First-principles data

[LDA] Au₅F₈In (No. 12): calculated band gap = 0.68 eV
[SCAN0] AlGaN2 (P3m1), +1.2% uniaxial strain along [11-20]: calculated band gap = 4.70 eV
[HSE06+D3(BJ)] Hf₂SSe₅Sn (No. 8): calculated band gap = 0.69 eV
[HSE06] BeAg2SnSe4 (I-42m), +2% biaxial strain in the (001) plane: calculated band gap = 0.66 eV
[PBEsol] BiC₂La₆Sb (No. 225): calculated band gap = 0.00 eV
[optB88-vdW] GePtSn₂Sr (No. 107): calculated band gap = 0.00 eV
[WC] CoIrSi₄ (No. 166): calculated band gap = 0.00 eV
[HSE06] PdSe₃Si (No. 12), -1% uniaxial deformation along [100]: calculated band gap = 1.82 eV
[HSE06] FeMnSn (No. 62), -2.4% equibiaxial strain in (001): calculated band gap = 0.00 eV
[LAK] PtN2 (Pa-3), +0.5% uniaxial strain along [001]: calculated band gap = 1.88 eV
[GW (G0W0@PBEsol)] C₁₅H₁₀O₂ (No. 2), external pressure of 1.5 GPa: calculated band gap = 3.30 eV
[HSE06+D3(BJ)] C₁₀H₆Cl₂AuI₄N₂ (No. 2), -2% equibiaxial strain in (001): calculated band gap = 0.00 eV